Computed values

| Formula | Space group | System | Theory | Remark | Result |
|---|---|---|---|---|---|
| Fe6Co | I4/mmm | (001) surface, 9.8 Å film | PBEsol+DMFT | - | largest lasting moment of a d shell in the paramagnet 2.616 μB; largest instantaneous moment of a d shell 2.818 μB |
| Mg4NiO5 | C2/m | - | r²SCAN | - | theoretical widest gap near the Fermi level 3.056 eV; theoretical gap between filled and empty levels 3.056 eV |
| Pb$_{2}$CdS$_{3}$ | P$\bar{3}$m1 | neutral Cd-on-Pb antisite defect (Cd$_{Pb}$), vs. pure elements, 24 atoms/cell | vdW-DF-cx | doubtful: it includes the strain energy of another functional's geometry | defect formation energy 0.32 eV |
| SnGe$_{2}$ | I$\bar{4}$m2 | Sb replacing Ge (Sb$_{Ge}$) (next to 4 Sn), 1 out of 20 | HSE | - | substitution energy 0.52 eV |
| In$_{2}$AlAs$_{3}$ | P$\bar{3}$m1 | - | HSE | doubtful: it includes the strain energy of another functional's geometry | energy of formation -0.14 eV/atom |
| La$_{2}$Fe$_{2}$Al$_{2}$C | C2/m | (010) facet, thickness t = 4.2 Å | BEEF-vdW | doubtful: it includes the strain energy of another functional's geometry | surface energy 1.43 J/m2 |
| Ti$_{3}$Pt$_{2}$Ga | P4/mmm | - | r2SCAN+SOC | - | density of states within about 0.4 eV of the Fermi level 0.891 states/eV per atom |
| A15 Nb3Ge | Pm-3n | Sc substituting for Ge, 1 in 8 | BEEF-vdW | doubtful: it includes the strain energy of another functional's geometry | substitution energy 1.34 eV |
| Rh8Pt | I4/mmm | (110) surface, 11.4 Å film | r²SCAN | - | mean distance to the nearest neighbour 2.646 Å; distance between the film's outermost nuclei 9.411 Å; shortest distance between two atoms 2.619 Å |
| GaAlBN$_{3}$ | P2$_{1}$ | neutral Ga vacancy defect (Vac$_{Ga}$), 36-atom host supercell | CAM-B3LYP | - | theoretical widest gap near the Fermi level 3.236 eV; theoretical gap between filled and empty levels 3.056 eV; net spin moment of the cell 3 μB; largest spin moment on one atom 0.552 μB |
| Ga$_{4}$NAs$_{3}$ | Amm2 | Zn replacing Ga (Zn$_{Ga}$) (next to 2 N), 1 out of 16 | GGA-PBEsol | - | density of states within about 0.4 eV of the Fermi level 0.178 states/eV per atom |
| tetra-auricupride (AuCu) | - | Cr replacing Au (Cr$_{Au}$), 1 out of 16 | GGA-PBEsol | - | density of states within about 0.4 eV of the Fermi level 0.310 states/eV per atom; spin polarisation near the Fermi level -2.53 %; largest spin moment on one atom 3.366 μB |